DFT results

We ran DFT-r2SCAN on SrPbGeSe4 [Ama2] (+3.6% shear strain between [100] and [010]) and found that its median ħω of optical transitions is 4.620 eV, its E(ε) − E(0) is 1.298 meV/atom and its shear stress is 0.406 GPa.
We ran DFT-PBEsol on CuIn3P2Te2 [P-4m2] and found that its softest optical mode frequency at q = 0 (negative if unstable) is 42.28 cm^-1.
We ran DFT-PBEsol on Au2ScAsSe4 [I-4] and found that its atomic volume is 26.3 Å3/atom.
We ran DFT-PBEsol on HgAsSb [P3m1] ((0001)-plane biaxial strain: -1%) (remark: doubtful) and found that its E(ε) − E(0) is 1.134 meV/atom.
We ran GW (G0W0 from PBEsol) on Rb2Si2Se5 [C2/c] and found that its calculated VBM–CBM gap is 3.83 eV.
We ran MACE-MPA-0 (machine-learned potential) on the cadmium manganese germanide CdMnGe [P4/nmm] and found that its heat of formation is 0.04 eV/atom.
We ran DFT-r2SCAN on Y2Si2S7 [C2/m] and found that its harmonic average of the effective mass of holes over crystal directions is 0.972 mₑ, its G_Hill is 25.37 GPa, its polycrystalline Young's modulus (Hill) is 66.49 GPa, its Hill-averaged Poisson ratio is 0.311 and its polycrystalline longitudinal sound velocity is 5.710 km/s.
When Ba7Y3O2 [Cmmm] is calculated with DFT-PBEsol, the density is 4.935 g/cc, the average nearest-neighbor distance ⟨d_NN⟩ is 2.948 Å, the cell parameter a is 5.436 Å, the lattice constant b is 27.98 Å, the cell parameter along the c axis is 5.577 Å and the mean distance between the yttrium site and the 12 closest atoms is 3.915 Å.